With r2SCAN+rVV10, we obtain for Zn4S3Cl2 (I-4m2) a magnetic moment per atom of 0.00 μB/atom. With HSE06, we obtain for La4O4Se3 (#38) a magnetic moment per atom of 0.00 μB/atom. Calculations on Nb7Pd4Pt12Au4 (#8) with r²SCAN yield a magnetic moment per atom of 0.00 μB/atom. Calculations on CsNaLiAlO3 (Ama2) with r²SCAN yield a magnetic moment per atom of 0.00 μB/atom. Calculations on Li4Sr2SbTe2Br (#156) with r2SCAN+rVV10 yield a magnetic moment per atom of 0.00 μB/atom. Calculations on RuTeSe (#198) with r²SCAN yield a magnetic moment per atom of 0.00 μB/atom. With r²SCAN, we obtain for LaPd2 (#62) a magnetic moment per atom of 0.00 μB/atom. Calculations on K3Ni5ZnAs6 (#44) with r2SCAN+rVV10 yield a magnetic moment per atom of 0.00 μB/atom.